First-principles data

crystal & symmetry & case & method & remark & κ$_L$ along b at 300 K (BTE, MLIP, one element's mass modified) [W/(m·K)] & phonon thermal conductivity in the c direction at 300 K from the Boltzmann transport equation using a machine-learned interatomic potential, with one element's mass altered [W/(m·K)] \\
\hline
rhombohedral Sr$_3$ScCrO$_6$ & R-3c & temperature: 300, mass of: Cr, mass: 69.7 & Boltzmann equation in PET-OMat, on a structure that the potential relaxed and DFT didn't, with Cr's mass set to 69.7 & without scattering by spins & 4.33 & 9.24 \\